Simulation summary

compound	case	method	remark	reaction energy of the ligand's uptake [eV]
α-AlF3(11-20)	reaction Al* + F* + HBr(g) → AlBr* + HF(g) at a top Al atom (originally bonded to 5 F), 1.39 nm² slab cell	r2SCAN+rVV10	not checked against measurements	0.27
HfF4(-111)	reaction Hf* + F* + CH4(g) → Hf(CH3)* + HF(g) at a top Hf atom (originally bonded to 6 F), 1.78 nm² cell	HSE06-D3(BJ)//r2SCAN+rVV10	not checked against measurements	2.27
CaF2(111) slab	reaction CaH* + F* + SiH4(g) → CaH2* + SiH3F(g) at a top Ca atom (originally bonded to 7 F), 1.52 nm² slab cell	ωB97M-V//r2SCAN+rVV10	not checked against measurements	1.32